According to DFT-PBE, a film with its surfaces parallel to the (001) planes of CoPtNi (about 13 Å thick ({0001} on the underlying hexagonal axes)) has a magnetization M of 0.98 Bohr magnetons per atom.

According to PW91, a film with its surfaces parallel to the (0001) planes of FeCo2 (about 12 Å thick ({111} on the underlying cubic axes), with Pd for the outermost Co) has a magnetization M of 1.53 Bohr magnetons per atom.

At the DFT-PBEsol level, the CeAgSb2 (100) surface (space group P4/nmm) (8.7 Å film) shows a magnetization M of 0.14 Bohr magnetons per atom.

According to DFT-r2SCAN, the (10-11) surface of ilmenite TiFeO3 (space group R-3) (8.3 Å film) has a magnetization M of 0.80 Bohr magnetons per atom.

According to DFT (LDA), the (11-20) surface of L11 CoPt (space group R-3m) (6.7 Å film) has a magnetization M of 1.10 Bohr magnetons per atom.

According to LDA (VWN), a (0001) film of Co (about 14 Å thick) has a magnetization M of 1.63 Bohr magnetons per atom.

According to PBE+D3(BJ), a two-dimensional crystal of poitevinite (H2CuSO5) (2 layers) (remark: doubtful) has a magnetization M of 0.11 Bohr magnetons per atom.

At the r²SCAN+rVV10 level, IrRh2Co3 (space group P1) shows a magnetization M of 1.38 Bohr magnetons per atom.

At the DFT (LDA) level, a film with its surfaces parallel to the (11-20) planes of CrB2 (chromium diboride) (about 7 Å thick, with Mo for the outermost Cr) shows a magnetization M of 0.00 Bohr magnetons per atom.

According to rev-vdW-DF2, a two-dimensional crystal of NiSnO2Cl2 (space group Pmm2) (2 layers) has a magnetization M of 0.34 Bohr magnetons per atom.

At the DFT-PBE level, a two-dimensional crystal of VPt2Se6 (space group C2/m) (2 layers) (remark: doubtful: the cells may differ in a second way, such as a distortion that only some of them made, so their differences needn't come from the stated change) shows a magnetization M of 0.11 Bohr magnetons per atom.

At the DFT-PBEsol level, the (001) surface of CoFe (space group Imma) (4.0 Å film) shows a magnetization M of 2.24 Bohr magnetons per atom.

According to DFT-PBEsol, Rh3Co7Ru2 (space group P321) has a magnetization M of 0.71 Bohr magnetons per atom.

At the DFT-PBE level, Fe3PdN (space group Pm-3m) shows a magnetization M of 1.65 Bohr magnetons per atom.

According to DFT (LDA), a (10-10) film of MnSb (about 10 Å thick, with Bi for the outermost Sb) has a magnetization M of 1.43 Bohr magnetons per atom.

At the DFT-PBEsol level, the MoCoSi (110) surface (space group F-43m) (9.8 Å film) shows a magnetization M of 0.00 Bohr magnetons per atom.

At the DFT-PBEsol level, the Fe3PtNi2 (100) surface (space group C2/m) (11.5 Å film) shows a magnetization M of 1.65 Bohr magnetons per atom.

At the DFT (LDA) level, the C40 vanadium disilicide (0001) surface (12.6 Å film) shows a magnetization M of 0.07 Bohr magnetons per atom.

At the r²SCAN+rVV10 level, a sheet of H2FeO2 (space group P-3m1) (2 layers) shows a magnetization M of 0.80 Bohr magnetons per atom.

According to PBE+D3(BJ), a two-dimensional crystal of VNbAs2Br2 (space group Cm) (2 layers) has a magnetization M of 0.21 Bohr magnetons per atom.

At the RPBE level, TiInO3 (space group R3c) shows a magnetization M of 0.15 Bohr magnetons per atom.

At the DFT-HSE06 level, the layered perovskite Sr2VO4 (001) surface (18.8 Å film) shows a magnetization M of 0.14 Bohr magnetons per atom.

At the PBE+D3(BJ) level, a two-dimensional crystal of HfVSe4 (space group P2/m) (1 layer) shows a magnetization M of 0.19 Bohr magnetons per atom.

According to DFT-r2SCAN, the NiFe (100) surface (space group C2) (6.0 Å film) has a magnetization M of 1.82 Bohr magnetons per atom.

According to DFT-PBE, the CoPdNi (11-20) surface (space group P3m1) (6.6 Å film) has a magnetization M of 0.99 Bohr magnetons per atom.

At the r²SCAN+rVV10 level, TiCrTa2O8 (space group Imm2) shows a magnetization M of 0.33 Bohr magnetons per atom.

According to DFT-PBE, CsCoCl3 (cesium cobalt trichloride) (space group P6_3/mmc) has a magnetization M of 0.60 Bohr magnetons per atom.

According to PBE+rVV10L, Y3Fe2 (space group P6_3/m) has a magnetization M of 0.10 Bohr magnetons per atom.

According to DFT (LDA), the C38-type manganese aluminum germanide (001) surface (17.5 Å film) has a magnetization M of 0.61 Bohr magnetons per atom.

According to DFT-PBE, TaNb5Fe7 (space group R3m) has a magnetization M of 0.66 Bohr magnetons per atom.

At the DFT-PBE level, TaCo3Al2 (space group Pmma) shows a magnetization M of 0.31 Bohr magnetons per atom.

According to rev-vdW-DF2, a two-dimensional crystal of CdFeCl4 (space group C2/m) (1 layer) has a magnetization M of 0.67 Bohr magnetons per atom.